[LAK with a full core hole on r2SCAN geometries] a-InGaZnO₄ (cooling rate 3 K/ps), O atom (neighbours Ga at 1.88 Å (which has 4 O), Zn at 2.00 Å (3 O), Zn at 2.10 Å (4 O), In at 2.18 Å (5 O); 2.97 Å from the defect) at an O vacancy (charge +2; the missing O was bonded to 1 In, 1 Ga and 2 Zn; nearest metals Zn at 2.2 Å, In at 2.5 Å, Ga at 2.7 Å, Zn at 3.0 Å and In at 3.5 Å) (remark: such values missed their lab check; a learned potential made the glass; includes a lasting rearrangement of the glass): shift in the O K-edge absorption threshold with respect to the same atom without the defect = 0.20 eV, O K-edge NEXAFS centroid shift referenced to the same atom without the defect = -0.01 eV